DFT results

Compound & Symmetry & Functional & Result \\
\hline
Al$_4$HfTaC$_5$ & R3m, #160 & PBEsol & mass density 6.986 g/cm3; mean distance to the closest neighbouring atom 2.049 angstrom; lattice parameter along the a axis 3.276 angstrom; lattice parameter c 40.47 angstrom; mean distance between the tantalum site and the 6 closest atoms 2.284 angstrom \\
Sb$_2$SC & P6$_3$/mmc, #194 & PBEsol & mass density 6.491 g/cm3; mean distance to the closest neighbouring atom 2.565 angstrom; lattice parameter along the a axis 3.589 angstrom; lattice parameter c 13.19 angstrom; mean distance between the antimony site and the 3 closest atoms 2.472 angstrom \\